{"formula": "monoclinic ZrO₂ (P21/c) alloyed with La and Nb at 6.25% and 6.25% of the metal sites, respectively", "case": "on a (001) polar-phase template at +2% epitaxial strain, in its own energetically favored orientation, one Zr₂₈La₂Nb₂O₆₄ quasirandom configuration", "xc": "r²SCAN+rVV10", "volume per cation site [Å^3]": 35.90, "mean biaxial stress (tension positive) [GPa]": 0.2}
{"formula": "amorphous SiO₂ with 4.1 OH/nm²", "case": "reaction [C4H10O2Si]H* + HfCl4 → [C4H10O2Si]HfCl3* + HCl at a full inhibitor layer of butyltrihydroxysilane (bound by Si(nBu)(OH)3 + H* → SiC4H11O2* + H2O; 2.8 per nm²), in-plane cell area 1.45 nm², pressure of the gas 10 Pa", "xc": "transition-state theory on r²SCAN+rVV10", "remark": "not checked against measurements; one patch of a glass that a learned potential made; the slab has a lower form; with estimated vibrations", "Arrhenius activation energy at 250 °C, relative to the adsorbed state [eV]": 0.81, "log₁₀ of the Arrhenius prefactor for the surface reaction starting from the adsorbed state, in s⁻¹, at 250 °C": 13.1, "log10(k/s⁻¹) from the adsorbed state at 250 °C": 5.3, "log10(k_−1/s⁻¹) for the reverse step at 250 °C": 12.1, "Arrhenius activation energy for desorption of the gaseous product at 250 °C [eV]": 0.30, "log10(ν_des / s⁻¹) of the gaseous product at 250 °C": 15.6}
{"formula": "CuAl2", "sg": "I4/mcm", "case": "randomly placed Cu vacancies, 6.2 per 100 lattice sites, or 19% of the Cu sites", "xc": "PBEsol", "density of states at the Fermi level [states/(eV atom)]": 0.37}
{"formula": "amorphous Si3N4 with 4.3 NH2 and 4.3 NH per nm²", "case": "HfCl4 adsorbed on a full inhibitor layer of trichloro(propyl)silane (bound by Si(nPr)Cl3 + H* → SiC3H7Cl2* + HCl; 2.6 per nm²), 1.16 nm² cell, gas at 10 Pa", "xc": "transition-state theory on ωB97M-V//r²SCAN+rVV10", "remark": "not checked against measurements; one patch of a glass that a learned potential made; the slab has a lower form; with estimated vibrations", "base-10 logarithm of the equilibrium fractional coverage of the intact adsorbate at 250 °C, without reactions": -7.2}
{"formula": "O atom occupying a grain-boundary interstice in hcp Ru, asymmetric 22° boundary, (10 9̄ 1̄ 7)/(5 1̄1 6 7)", "case": "MLFF-screened site, rank 11 out of 136 counting from the most stable, areal solute concentration 0.84 atoms/nm²", "xc": "PBEsol + Landauer transport", "remark": "the same calculation in r2SCAN missed its lab check on pure metals' clean boundaries; the solute changed the boundary's structure", "change in specific resistance relative to the clean grain boundary [fΩ m²]": 0.007, "RA [fΩ m²]": 0.675, "electron reflection coefficient R (mean), (10 9̄ 1̄ 7) side incidence [%]": 51.0, "electron reflection coefficient R (mean), (5 1̄1 6 7) side incidence [%]": 52.2, "Landauer conductance per unit area [×10¹⁵ S/m²]": 0.7650}
{"formula": "PdSi", "sg": "Pnma", "case": "vacancy-mediated Pd self-diffusion jump, d = 2.91 Å, Δ(x, y, z) = (-0.01, -0.5, -0.38) in fractional coordinates", "xc": "r²SCAN + a wind-force scattering model", "remark": "this method missed its lab check; its sign is often wrong in transition metals", "electron-wind coefficient K = Z*_wind ρ for current along the jump (negative for a push along the electron flow) [μΩ cm]": -253, "electron-wind coefficient K = Z*_wind ρ for current along b (negative for a push along the electron flow) [μΩ cm]": -366, "electron-wind coefficient K = Z*_wind ρ for current along c (negative for a push along the electron flow) [μΩ cm]": -193}
{"formula": "B at the Σ17 (530)[001] symmetric tilt grain boundary in bcc Mo", "case": "most stable interstitial site, one solute atom per 0.87 nm²", "xc": "r2SCAN", "remark": "this method missed its lab check", "ΔE_seg from a bulk Mo interstitial site (negative = attractive) [eV]": -3.23}
{"formula": "amorphous HfO₂ bearing 6.7 OH per nm², with adsorbed SiH₃Cl", "case": "adsorbed without dissociation, 0.84/nm²", "xc": "HSE06-D3//r²SCAN+rVV10", "remark": "not checked against measurements; one small patch, and a learned potential made the glass; at best metastable, as a reacted form is lower in r2SCAN+rVV10", "adsorption energy (negative if bound) [eV]": -0.83}
{"formula": "reduced-density amorphous InGaZnO₄ (ρ = 4.75 g cm⁻³)", "case": "O atom (bonded to 3 In and 1 Zn; 3.28 Å from the defect) at interstitial H (charge +1; as a hydroxyl; nearest metals In at 2.5 Å, In at 2.6 Å, In at 2.7 Å, Zn at 2.9 Å and Ga at 3.2 Å)", "xc": "LAK on r²SCAN geometries", "remark": "such values missed their lab check; a learned potential made the glass", "¹⁷O C_Q [MHz]": 2.98}
{"formula": "otherwise bare Si(001)-(2×1)", "case": "reaction CH3* + H* → CH4(g) (recombinative desorption) at the two atoms of one dimer (Ge-CH3 and Ge-H), A = 2.36 nm² per surface cell", "xc": "transition-state theory on RPBE//r²SCAN+rVV10", "remark": "r2SCAN+rVV10 missed its lab check on barriers; a higher saddle may lie on the way; other bonds change too; the surface rearranged as it relaxed", "log10 of the rate constant in s⁻¹ at 400 °C": -1.2, "log10 of the rate constant in s⁻¹ at 600 °C": 2.3, "log10 of the rate constant in s⁻¹ at 800 °C": 4.4, "log10 of the rate constant in s⁻¹ at 1000 °C": 5.9}
{"formula": "elementary step CNH₂* → NH₂* + C* on the Si-terminated (111) surface of C54-TiSi₂", "xc": "r²SCAN+rVV10//rev-vdW-DF2", "remark": "not checked against measurements; the surface itself rearranges", "surface reaction energy ΔE, each adsorbate in its own cell [eV]": -1.12}
{"formula": "W(110) with 8.0 F per nm² on its terrace", "case": "etch step *WO2F + *F → WO2F2(g) (the W is an adatom, and takes F from the terrace), 1.13 nm² cell", "xc": "r²SCAN+rVV10", "remark": "the saddle may be that of another motion", "ZPE correction to the activation energy (from the start of the reaction path) [eV]": -0.01}
{"formula": "gaseous AlCl2(OSiMe3)", "case": "name: dichloro(trimethylsiloxo)aluminium", "xc": "ωB97X-D3(BJ)", "distance from central Al to ligand Cl [angstrom]": 2.072, "internuclear separation R(Al–O) [angstrom]": 1.662, "Cl-Al-Cl bond angle [deg]": 119, "smallest Cl–Al–O bond angle [deg]": 120, "maximum Cl–Al–O valence angle [deg]": 121}
{"formula": "Cl_O in amorphous In-Ga-Zn-O (In:Ga:Zn = 2:1:1)", "case": "host O site with Ga/Zn/In/Zn neighbours originally at 1.87/2.00/2.06/2.09 Å, EF at CB minimum, w.r.t. ½Cl₂ and ½O₂", "xc": "HSE06 (relaxed in HSE06)", "remark": "a learned potential made the glass; not checked against measurements; one site in one model; may include the glass's own relaxation", "formation energy in charge state +1 [eV]": 2.48, "formation energy in charge state -1 [eV]": 3.63}
{"formula": "Rh", "sg": "Fm-3m", "case": "in uniaxial strain normal to (100), lateral lattice held", "xc": "r2SCAN", "remark": "run without spin, though a magnetic state lies lower at the highest stress", "σ_true at 1.2% tensile strain [GPa]": 5.18, "σ_true at 3% tensile strain [GPa]": 12.2, "σ_true at 6% tensile strain [GPa]": 22.0, "σ_true at 9% tensile strain [GPa]": 29.6}
{"formula": "e + HfBr₃ → Br + HfBr₂+ + 2e (dissociative ionization, gas phase)", "xc": "r²SCAN-D4//ωB97X-D3(BJ)", "remark": "not checked against measurements", "thermochemical onset at 0 K [eV]": 11.98}
{"formula": "otherwise clean Si(001)-2×1, strained by −3.0% in its plane", "case": "reaction BH2* → BH* + H* (decomposition of an adsorbed fragment; the group's H moves to a surface Si atom that is three or more bonds from its site, and its B atom bonds to a surface Si atom that is two bonds from its site) at the two atoms of one dimer (Si-BH2 and Si-H), 2.22 nm² cell", "xc": "transition-state theory on r²SCAN+rVV10", "remark": "this method missed its lab check on barriers; a state with two lone dangling bonds may have a lower, spin-polarized form; the surface rearranged as it relaxed", "log10 of the rate constant in s⁻¹ at 400 °C": 0.6, "log10 of the rate constant in s⁻¹ at 600 °C": 3.6, "log10 of the rate constant in s⁻¹ at 800 °C": 5.5, "log10 of the rate constant in s⁻¹ at 1000 °C": 6.8}
{"formula": "bare TiN(100)", "case": "surface Ti atom (bonded to 5 N, and to N of the adsorbate; 0.1 Å below the adsorbate-free surface's top heavy atom) beside intact adsorbed BuNH2, coverage 0.86 per nm²", "xc": "r²SCAN ΔSCF on r²SCAN+rVV10 geometries", "remark": "its lab check passed, but had no case like this", "Ti 2p3/2 binding energy shift relative to the substrate peak [eV]": 0.16, "initial-state contribution to the Ti 2p3/2 core-level shift relative to the substrate peak [eV]": 0.24, "core-hole screening contribution to the Ti 2p3/2 BE shift relative to the substrate signal [eV]": -0.08}
{"formula": "aqueous Si(NH₂)₂(OH)-OSiH₃ + HF + H₃O⁺ reaction (Si–O cleavage, silicon oxynitride cluster model)", "case": "explicit solvation by 3 extra waters, 1 molar etchant in preassociated form, associative channel", "xc": "ωB97M-V/SMD//B3LYP-D4", "remark": "this method missed its lab check; probably overstates the barrier, as another protonated group would leave first", "overall free-energy barrier ΔG‡ (25 °C, largest climb from the reactants or any earlier minimum) [kJ/mol]": 34.6, "log10 of the Eyring rate constant per bond (s⁻¹) at 25 °C and 1 M preassociated etchant": 6.7}
{"formula": "a-Si₂N₂O (NH₂: 1.7 nm⁻², OH: 3.4 nm⁻², NH: 3.4 nm⁻²)", "case": "RuO4 adsorbed, in-plane cell area 1.18 nm², pressure of the gas 10 Pa", "xc": "transition-state theory on HSE06-D3(BJ)//r²SCAN+rVV10", "remark": "not checked against measurements; an electron probably moves on adsorption; one patch of a glass that a learned potential made; the slab has a lower form", "base-10 logarithm of the equilibrium fractional coverage of the intact adsorbate at 250 °C, without reactions": -6.8}
{"formula": "hydroxylated α-Al₂O₃(0001) surface with 15.3 bridging OH groups per nm²", "case": "C atom (bonded to H, 2 C and Mg; one of 5 alike) of intact adsorbed MgCp2, adsorption density 0.73 nm⁻²", "xc": "PBEsol ΔSCF on r²SCAN+rVV10 geometries", "remark": "not checked against measurements; partly dissociated, with a bond stretched by over 18%", "ΔEB(C 1s) relative to C bound to H, 2 C and Mg in the free Mg(C5H5)2 molecule [eV]": -2.17}
{"formula": "Lu-doped tetragonal (P42/nmc) ZrO₂ with Lu on 6.25% of cation sites and compensating vacancies on 1.56% of O sites", "case": "unstressed, disorder represented by a single Zr₃₀Lu₂O₆₃ quasirandom cell", "xc": "r²SCAN+rVV10", "average AIM (Bader) charge of Lu [e]": 2.24, "average AIM (Bader) charge of Zr [e]": 2.70, "average AIM (Bader) charge of O [e]": -1.35}
{"formula": "bare Cu(100)", "case": "C atom (bonded to 3 H and C) of intact adsorbed EtOH, coverage 0.99 per nm²", "xc": "PBEsol ΔSCF on r²SCAN+rVV10 geometries", "remark": "the hole is probably overscreened in this small cell", "Fermi-referenced C 1s XPS binding energy calibrated to a single measured peak [eV]": 284.92}
{"formula": "AsGa", "sg": "F4̄3m", "case": "periodically ordered alloy containing 1 Be_Ga per 8 Ga lattice sites, F4̄3m Ga₇BeAs₈ cell, zero net charge, (111)[112̄] shear deformation with all other strains free to relax", "xc": "r2SCAN", "true shear stress τ at γ = 1.4% [GPa]": 0.46, "true shear stress τ at γ = 3.5% [GPa]": 1.11, "true shear stress τ at γ = 7% [GPa]": 2.11, "true shear stress τ at γ = 10.5% [GPa]": 3.05, "true shear stress τ at γ = 14% [GPa]": 3.88, "true shear stress τ at γ = 17.5% [GPa]": 4.59}